compound & symmetry & method & density of states at the Fermi level with spin-orbit coupling [per eV per atom] \\
\hline
tetragonal LaNiRhGaSb & P4/nmm & r2SCAN & 0.53 \\
hexagonal Zr$_{10}$Al$_{3}$Sb$_{3}$ & P$\bar{6}$2m & r2SCAN & 0.46 \\
Ba4YbMn3O12 & R-3m & r2SCAN+U & 0.16 \\
U2MnC3 & Immm & r2SCAN & 0.76 \\